First-principles data

DFT-r2SCAN predicts that PdNiHf [P4/nmm] has a theoretical band gap E_g of 0.0 eV.
DFT-r2SCAN predicts that ZrBaGe₃O₉ [P-6c2] has a volume of 16 Å³ per atom.
r2SCAN+rVV10 predicts that InBa₃As₃ [Pnma] has a net magnetization of 0.0 μB per atom.
DFT-HSE06 predicts that TaNbO5 [Cc] has a theoretical band gap E_g of 4.4 eV.
DFT-r2SCAN predicts that barium tetratitanate [Pmmn] has a net magnetization of 0.0 μB per atom.
DFT-HSE06 predicts that LiSi₂N₃ [Cmc2₁] has a volume of 10 Å³ per atom.
DFT (LDA) gives a (112) slab of Au₃PdY₂ [P4mm] a surface energy of 1.4 J/m^2.
DFT-r2SCAN gives Zr₂HfSi₄Se [I-4m2] a net magnetization of 0.0 μB per atom.
r2SCAN+U, scaled to measurement gives CaSr₂F₆ [I4/mmm] a Mn²⁺ emission energy (r2SCAN+U) of 2.39 eV.
DFT-r2SCAN gives the (111) surface of YRhO3 [Pnma] (remark: may be polar) a surface energy of 2.0 J/m^2.
DFT-r2SCAN predicts that Be₂TeO₅ [C2/c] has a volume of 10 Å³ per atom.
DFT-HSE06 predicts that ZrTlKF₈ [C2/c] has a volume of 13 Å³ per atom.
DFT-r2SCAN gives NiFeSi₂ [P2₁] a ρ of 6.59 g cm⁻³, a formation energy ΔE_cp relative to the most competing phases of -4 meV atom⁻¹, an atomisation energy per atom of 5.05 eV per atom and a Fermi-level density of states of 0.10 per eV per atom.
DFT-r2SCAN gives a (11-21) slab of Ti₃O [P6₂22] a surface energy of 2.2 J/m^2.
DFT-PBEsol gives Sc₆NaN₂ [P-3m1] a site magnetic moment (max.) of 0.27 μ_B, a μ_0M_s of 0.02 T and a magnitude of the spin polarization at the Fermi level of 1 %.
HSE06, as a correction to r2SCAN+rVV10 predicts that a (010) slab of TiGeO₄ [Cmmm] has a HSE06-calculated ionization energy (IE) of 8.62 eV and a depth of the HSE06 conduction band edge below the vacuum level at the most stable surface of 5.72 eV.
r2SCAN+rVV10 gives the (021) surface of GdAg11GaAs3Se16 [Cm] a surface energy of 0.3 J/m^2.
DFT-r2SCAN gives Ta₂Hf₄C₅ [C2/m] a compression modulus of 234 GPa.
r2SCAN+U gives a neutral O vacancy in K2Ni2Si2O7 [C2/m] (O-rich) an E_f of 5.6 eV.
DFT-r2SCAN gives IrRh₅Se₈ [P2] a ρ of 8.53 g cm⁻³, a formation energy ΔE_cp relative to the most competing phases of 19 meV atom⁻¹, an atomisation energy per atom of 4.36 eV per atom and a Fermi-level density of states of 0.26 per eV per atom.
DFT-r2SCAN predicts that Sc₂ON [Fd-3m] has a net magnetization of 0.0 μB per atom.
r2SCAN+rVV10 gives Be₇H₄Te₅ [P3] a net magnetization of 0.0 μB per atom.
DFT-r2SCAN gives TiTaAl2 [I4/mmm] a shear modulus of elasticity of 81 GPa and a Young's modulus (Y) of 205 GPa.
r2SCAN+rVV10 predicts that Sc₄SbTe₃ [I4/mmm] has a shear modulus of elasticity of 37 GPa and a Young's modulus (Y) of 95 GPa.